DFT results

A complex of a silicon-on-hafnium antisite and a silicon-on-hafnium antisite (Si$_{Hf}$–Si$_{Hf}$) in hafnon (HfSiO$_4$) (charge +1, spin 1/2, about C1 symmetry, nucleus: Si with 4 O at 1.61 to 1.70 Å, 1.7 Å from the atom with the most spin) was studied in PBEsol on HSE06 geometries (remark: the isotropic part lacks core polarization), where its ²⁹Si isotropic hyperfine coupling constant equals 27.2 MHz and its ²⁹Si anisotropic hyperfine parameter b (with A∥ = a + 2b) equals -0.69 MHz.
Within r²SCAN, a Ga atom (bonded to 4 O and 1 H; to 4 O without the defect; 1.79 Å from the defect) at an O vacancy holding one H (charge -1; as H on metal; the missing O was bonded to 3 Ga; nearest metals Ga at 1.8 Å, Ga at 1.8 Å, Ga at 2.5 Å, Ga at 3.4 Å and Ga at 3.7 Å) in amorphous Ga-Zn-O with Ga:Zn = 5:1 (remark: not checked against measurements; a learned potential made the glass; metals trap two of the electrons; without the cell's charged background, about 0.2 eV higher per unit of positive charge; with the core hole its sign may differ) is found to have an initial-state contribution to the Ga 1s binding energy shift from the average over Ga atoms in the defect-free film of 0.18 eV and an initial-state chemical shift of the Ga 1s XPS binding energy from the same atom's defect-free value of 0.30 eV.
Within r²SCAN, a Ga atom (bonded to 3 O and 1 H; to 4 O without the defect; 1.79 Å from the defect) at an O vacancy holding two H (charge +2; as one H on metal and a hydroxyl; the missing O was bonded to 1 In and 2 Ga; nearest metals Ga at 1.8 Å, Ga at 1.9 Å, In at 2.5 Å, Ga at 3.2 Å and Ga at 3.6 Å) in amorphous In-Ga-O with In:Ga = 1:5 (remark: not checked against measurements; a learned potential made the glass; without the cell's charged background, about 0.2 eV higher per unit of positive charge; with the core hole its sign may differ) is found to have an initial-state contribution to the Ga 1s binding energy shift from the average over Ga atoms in the defect-free film of 0.54 eV and an initial-state chemical shift of the Ga 1s XPS binding energy from the same atom's defect-free value of 1.03 eV.
the third transition state in the aqueous cleavage of the Hf-O bond of Hf(OH)3-OHf(OH)3 (a cluster model of HfO2) by H3PO4 (1 further explicit water, etchant at 1 mol/L, a path on which the metal first binds the new group; at this point: Hf-O forms) was studied in ωB97M-V/SMD//B3LYP-D4, where its Hf(central)–O(leaving) Wiberg index equals 0.51, its IAO partial charge of the central Hf equals 1.81 e, its leaving-oxygen IAO charge equals -0.80 e and its Hf-O Wiberg bond order (forming bond) equals 0.07.
Within r2SCAN-D4//ωB97X-D3(BJ), the gas-phase reaction of Sn(N(CH$_3$)$_2$)4 with CH$_3$OH to form Sn(N(CH$_3$)$_2$)3(CH$_3$O) and HN(CH$_3$)$_2$ is found to have a H(products) − H(reactants) at 298 K of -30.5 kJ/mol.
A recoiling Ga atom in GaP (space group F-43m) (bonded to 4 P, 144-atom cell at 0 K, kicked along [-1 -0.72 0.65], 11° from pointing at a bonded neighbour, on a line that passes 0.5 Å from the P atom 2.3 Å ahead, one trajectory after a recoil of 17.2 eV) was studied in r2SCAN molecular dynamics, where its elapsed time t at peak PE equals 126.0 fs, its displacement of the primary knock-on atom from its lattice site at maximum potential energy equals 2.71 Å, its Ga–Ga distance of closest approach in the simulation cell equals 2.26 Å, its shortest Ga-P interatomic distance in the supercell during the trajectory equals 1.70 Å and its P–P distance of closest approach in the simulation cell equals 1.88 Å.
Within r²SCAN, an O atom (bonded to 1 Ga and 2 Zn; 1.63 Å from the defect) at an O vacancy with one H 2.5 Å away (charge +1; as H on metal; the missing O was bonded to 3 Ga; the metals nearest to the vacant site are Ga at 1.8 Å, Ga at 2.2 Å, Ga at 2.3 Å, Zn at 2.8 Å and Ga at 3.1 Å) in amorphous In-Ga-Zn oxide (In:Ga:Zn = 1:4:1) (remark: not checked against measurements; a learned potential made the glass; without the cell's charged background, about 0.2 eV higher per unit of positive charge; with the core hole its sign may differ) is found to have an initial-state contribution to the O 1s binding energy shift from the average over O atoms in the defect-free film of -0.01 eV and an initial-state chemical shift of the O 1s XPS binding energy from the same atom's defect-free value of 0.37 eV.
A complex of substitutional silicon on the arsenic site and an arsenic vacancy (Si$_{As}$–V$_{As}$) in cubic GaAs (net spin 0 μB at charge 0 and 1 μB at charge -1) was studied in r2SCAN + one-dimensional multiphonon theory with HSE06 coupling (remark: one charge is never the lowest (negative U); such values missed their lab check badly, and real capture can be far faster), where its direct non-radiative multiphonon capture cross-section for electrons at 300 K, defect initially in charge state 0 equals 1.3e-16 cm².
Within optB86b-vdW on r2SCAN geometries, Mg migration by the interstitial mechanism in TaB2 (space group P6/mmm) (remark: not checked against measurements) is found to have an E$_m$ in the (001) plane of 3.08 eV, an upper bound on the 3D migration barrier of 3.39 eV, a dissolution energy of Mg at the rate-limiting saddle point (reference: bulk magnesium) of 12.54 eV, an energy cost of the true interstitial over the most stable form, where it replaces a host atom on its site of 2.57 eV and a direct interstitial hopping barrier (no intermediate substitutional configuration) of 0.51 eV.
The reaction Si-H* + AlMe3 → Si-AlMe2* + CH4 (ligand exchange on a hydrogen-ended surface) on 4H-SiC(0001), with one H on each top Si atom (0.98 nm² cell) was studied in RPBE//r2SCAN+rVV10 (remark: not checked against measurements; on the hexagonally stacked one of this polytype's two terraces), where its reaction barrier with respect to the adsorbed initial state equals 1.81 eV, its transition-state energy relative to the separated reactants equals 2.04 eV, its transition-state energy relative to the adsorbed products equals 1.83 eV and its overall barrier for reaction and desorption, taken as the largest uphill energy difference from any earlier to any later state equals 2.04 eV.
the reaction Ru(EtCp)* + H* → Ru* + EtCpH* on Al/Ru-terminated RuAl(110) (EtCpH: 1-ethylcyclopentadiene) was studied in r2SCAN+rVV10//rev-vdW-DF2 (remark: the same calculation in rev-vdW-DF2 missed its lab check; DFT didn't follow the whole path; the slab's lower magnetic state isn't used), where its barrier height from the separately adsorbed reactants equals 2.32 eV.
Within LAK on r2SCAN geometries, an O atom (bonded to 2 In and 1 Ga; 3.55 Å from the defect) at an O vacancy holding two H (charge 0; as two H on metals; the missing O was bonded to 2 Ga and 1 Zn; nearest metals Zn at 1.7 Å, Ga at 1.9 Å, Ga at 2.1 Å, Ga at 3.1 Å and Zn at 3.3 Å) in amorphous In-Ga-Zn oxide (In:Ga:Zn = 1:2:1) (remark: such values missed their lab check; a learned potential made the glass) is found to have a ¹⁷O QCC (C_Q) of 4.21 MHz.